Computed values

With HSE06, we obtain for MgCd2S2Te [P3m1] (at 6 GPa) a cell length a of 4.126 Å, a unit-cell edge length c of 10.22 Å, a crystal density of 4.861 g/cm3, an average distance from each atom to its closest neighbor of 2.501 Å, a shortest Te nearest-neighbour distance of 2.690 Å and a first-shell Te bond distance (max.) of 2.693 Å.